Computed values

With DFT (PBEsol), we obtain for LaHTe [P-6m2] (carriers: holes, per-atom: 0.05) a superconducting temperature with 0.05 holes per atom of 2.2 K, a superconducting temperature by anisotropic theory with 0.05 holes per atom of 4.2 K, an electron-phonon coupling λ with 0.05 holes per atom of 0.54 and a logarithmic mean energy of the phonons that couple with 0.05 holes per atom of 14.4 meV.